DFT results

Formula	Case	Theory	Remark	Result
bare W(110)	HfCl4 adsorbed on a full inhibitor layer of 1,2,4-triazole (bound by triazole → C2H3N3*; 2.7 per nm²), less one molecule per cell,, 1.48 nm² cell, gas at 10 Pa	transition-state theory on rev-vdW-DF2//r2SCAN+rVV10	not checked against measurements; with estimated vibrations	log10 of the equilibrium fractional coverage of the molecular (non-dissociated) precursor state at 250 °C, ignoring its reactions 0.0
clean (111) surface of copper	H2O adsorbed on a full inhibitor layer of trichloro(propyl)silane (bound by Si(nPr)Cl3 → SiC3H7Cl2* + Cl*; 2.0 per nm²), 1.48 nm² supercell, gas pressure 10 Pa	transition-state theory on rev-vdW-DF2//r2SCAN+rVV10	r2SCAN+rVV10 missed its lab check on layers' densities and losses; includes a rearrangement of the surface	log10 of the equilibrium fractional coverage of the molecular (non-dissociated) precursor state at 250 °C, ignoring its reactions -9.5
amorphous SiO2 with 4.1 OH per nm²	HfCl4 adsorbed on a full inhibitor layer of butylphosphonic acid (bound by BuPO3H2 + OH* → PC4H10O3* + H2O; 3.4 per nm²), less one molecule per cell,, 1.45 nm² cell, gas at 10 Pa	transition-state theory on rev-vdW-DF2//r2SCAN+rVV10	not checked against measurements; one patch of a glass that a learned potential made; the slab has a lower form; with estimated vibrations	log10 of the equilibrium fractional coverage of the molecular (non-dissociated) precursor state at 250 °C, ignoring its reactions 0.0
clean (0001) surface of ruthenium	tricarbonyl(2,3-dimethylbutadiene)ruthenium adsorbed on a full inhibitor layer of acetic acid (bound by AcOH → C2H3O2* + ½ H2; 7.6 per nm²), less one molecule per cell,, 1.57 nm² supercell, gas pressure 10 Pa	transition-state theory on rev-vdW-DF2//r2SCAN+rVV10	not checked against measurements; with estimated vibrations	log10 of the equilibrium fractional coverage of the molecular (non-dissociated) precursor state at 250 °C, ignoring its reactions -11.8
a-WO3 with 4.1 OH/nm² (W native oxide model)	butanethiol adsorbed, 1.46 nm² supercell, gas pressure 10 Pa	transition-state theory on r2SCAN+rVV10	not checked against measurements; one patch of a glass that a learned potential made	log10 of the equilibrium fractional coverage of the molecular (non-dissociated) precursor state at 250 °C, ignoring its reactions -5.4
amorphous Si3N4 with 4.3 NH2 and 4.3 NH per nm²	bis(cyclopentadienyl)ruthenium adsorbed on a full inhibitor layer of butanal (bound by butanal → C4H8O*; 0.9 per nm²), 1.16 nm² cell, gas at 10 Pa	transition-state theory on HSE06-D3(BJ)//r2SCAN+rVV10	not checked against measurements; one patch of a glass that a learned potential made; the slab has a lower form; with estimated vibrations	log10 of the equilibrium fractional coverage of the molecular (non-dissociated) precursor state at 250 °C, ignoring its reactions -3.6
a-HfO2 (6.7 OH/nm²)	HfCl4 adsorbed on a full inhibitor layer of (dimethylamino)trimethylsilane (bound by SiMe3(NMe2) + H* → SiC3H9* + C2H7N; 2.5 per nm²), less one molecule per cell,, 1.19 nm² supercell, gas pressure 10 Pa	transition-state theory on r2SCAN+rVV10	not checked against measurements; one patch of a glass that a learned potential made; with estimated vibrations	log10 of the equilibrium fractional coverage of the molecular (non-dissociated) precursor state at 250 °C, ignoring its reactions 0.0
clean (110) surface of molybdenum	bis(ethylbenzene)molybdenum adsorbed on a full inhibitor layer of butanethiol (bound by BuSH → C4H9S* + ½ H2; 5.9 per nm²), less one molecule per cell,, 1.54 nm² supercell, gas pressure 10 Pa	transition-state theory on r2SCAN+rVV10	not checked against measurements; a structure isn't fully relaxed; with estimated vibrations	log10 of the equilibrium fractional coverage of the molecular (non-dissociated) precursor state at 250 °C, ignoring its reactions -9.2
amorphous Al2O3 with 7.2 OH per nm²	MoOCl4 adsorbed on a full inhibitor layer of bis(dimethylamino)dimethylsilane (bound by SiMe2(NMe2)2 + H* → SiC4H12N* + C2H7N; 1.8 per nm²), less one molecule per cell,, 1.11 nm² cell, gas at 10 Pa	transition-state theory on HSE06-D3(BJ)//r2SCAN+rVV10	not checked against measurements; one patch of a glass that a learned potential made; the slab has a lower form; with estimated vibrations	log10 of the equilibrium fractional coverage of the molecular (non-dissociated) precursor state at 400 °C, ignoring its reactions -3.9
amorphous Ta2O5 with 4.7 OH per nm²	HfCl4 adsorbed on a full inhibitor layer of trimethoxy(propyl)silane (bound by Si(nPr)(OMe)3 + H* → SiC5H13O2* + CH4O; 1.6 per nm²), less one molecule per cell,, 1.27 nm² cell, gas at 10 Pa	transition-state theory on ωB97M-V//r2SCAN+rVV10	not checked against measurements; one patch of a glass that a learned potential made; the slab has a lower form; with estimated vibrations	log10 of the equilibrium fractional coverage of the molecular (non-dissociated) precursor state at 250 °C, ignoring its reactions 0.0
hydroxylated monoclinic ZrO2(-111) with 4.5 bridging OH nm⁻²	MoCl5 adsorbed on a full inhibitor layer of acetylacetone (enol) (bound by Hacac + OH* → C5H7O2* + H2O; 3.0 per nm²), less one molecule per cell,, 1.33 nm² supercell, gas pressure 10 Pa	transition-state theory on r2SCAN+rVV10	not checked against measurements; the reference layer relaxed to a lower form; with estimated vibrations	log10 of the equilibrium fractional coverage of the molecular (non-dissociated) precursor state at 400 °C, ignoring its reactions -7.7
pristine (100) surface of TiN	tricarbonyl(trimethylenemethane)ruthenium adsorbed on a full inhibitor layer of 1-hexyne (bound by BuCCH → C6H9* + ½ H2; 5.6 per nm²), 1.78 nm² supercell, gas pressure 10 Pa	transition-state theory on r2SCAN+rVV10	not checked against measurements; its electronic state is in doubt; with estimated vibrations	log10 of the equilibrium fractional coverage of the molecular (non-dissociated) precursor state at 250 °C, ignoring its reactions -10.7